Computed values

Li6AsSb(11-20) surface [P-6m2], 9.0 Å slab / HSE06 hybrid DFT / ionisation energy 4.30 eV
Ni5O8(100) surface [C2/m], 13.5 Å slab / r2SCAN meta-GGA (remark: not the ground state) / calculated band gap 0.50 eV
V2SnO6 [P-31m] / DFT (PBEsol) / net spin moment 0.20 Bohr magnetons per atom
Hf2Zr5TiC4N4 [C2/m] / HSE06 hybrid DFT / calculated band gap 0.00 eV